{"compound": "Cs2NaLaCl6 (cesium sodium lanthanum chloride)", "space_group": "P4/mmm, no. 123", "system": "ordered P4/mmm structure with 33% unlike-atom pairs", "method": "PBEsol+D3(BJ)", "remark": "doubtful: it includes the strain energy of another functional's geometry", "energy difference ΔE with respect to the Fm-3m ordered configuration [meV per atom]": 60.68}
{"compound": "O6Pb2SnTi", "space_group": "P4/mmm, no. 123", "system": "ordered P4/mmm structure with 67% unlike-atom pairs", "method": "HSE06", "remark": "doubtful: it includes the strain energy of another functional's geometry", "energy difference ΔE with respect to the Fm-3m ordered configuration [meV per atom]": 8.773}
{"compound": "Ba2FeTeO6", "space_group": "P4/mmm", "system": "P4/mmm order with 33% unlike pairs", "method": "MACE-MPA-0 (machine-learned potential)", "energy difference ΔE with respect to the Fm-3m ordered configuration [meV per atom]": 78.38}